Computed values

4H-SiC [P63mc], Ga on Si's site next to Mg on Si's site, 4H polytype, charge 0, Cs symmetry, atom: the defect's Mg, with 4 C as neighbours | r²SCAN | on-site force constant (stiffest axis, with all other atoms held): 12.1 eV/Å² | on-site force constant (middle axis, with all other atoms held): 10.6 eV/Å² | on-site force constant (softest axis, with all other atoms held): 7.54 eV/Å²
cubic Y2O3 [Ia-3], Si on Y's site next to Zr on Y's site, charge -2, C1 symmetry, atom: the defect's Si, with 2 O as neighbours | r²SCAN | on-site force constant (stiffest axis, with all other atoms held): 18.1 eV/Å² | on-site force constant (middle axis, with all other atoms held): 14.1 eV/Å² | on-site force constant (softest axis, with all other atoms held): 5.01 eV/Å²
wurtzite GaN [P63mc], Sn on Ga's site next to interstitial F, charge +1, C1 symmetry, atom: the defect's F, with 2 Ga, 1 N and 1 Sn as neighbours | r²SCAN | on-site force constant (stiffest axis, with all other atoms held): 17.6 eV/Å² | on-site force constant (middle axis, with all other atoms held): 10.0 eV/Å² | on-site force constant (softest axis, with all other atoms held): 6.92 eV/Å²
ferroelectric orthorhombic hafnium oxide, complex of a N dopant on an O site and a N dopant on an O site, charge +4, at a 4-fold site of O, C1 symmetry, atom: one of the defect's two N, with 1 N and 3 Hf as neighbours | r²SCAN | on-site force constant (stiffest axis, with all other atoms held): 122.5 eV/Å² | on-site force constant (middle axis, with all other atoms held): 14.7 eV/Å² | on-site force constant (softest axis, with all other atoms held): 3.21 eV/Å²
HZO [Pc, #7], complex of a Si dopant on a Hf site and a W dopant on a Hf site, polar orthorhombic phase, Hf and Zr in alternate (001) planes, charge +2, C1 symmetry, atom: the defect's Si, with 4 O as neighbours | r²SCAN | on-site force constant (stiffest axis, with all other atoms held): 40.5 eV/Å² | on-site force constant (middle axis, with all other atoms held): 37.5 eV/Å² | on-site force constant (softest axis, with all other atoms held): 27.1 eV/Å²
α-alumina [R-3c, #167], complex of a C dopant on an Al site and a F dopant on an O site, charge +3, C1 symmetry, atom: the defect's F, with 3 Al as neighbours | r²SCAN | on-site force constant (stiffest axis, with all other atoms held): 15.1 eV/Å² | on-site force constant (middle axis, with all other atoms held): 8.98 eV/Å² | on-site force constant (softest axis, with all other atoms held): 6.74 eV/Å²
diamond (carbon), complex of a Sn substitutional and interstitial C, charge +1, Cs symmetry, atom: the defect's C, with 3 C as neighbours | r²SCAN (remark: the defect has a further local mode, which wasn't calculated) | on-site force constant (stiffest axis, with all other atoms held): 112.3 eV/Å² | on-site force constant (middle axis, with all other atoms held): 78.2 eV/Å² | on-site force constant (softest axis, with all other atoms held): 11.2 eV/Å²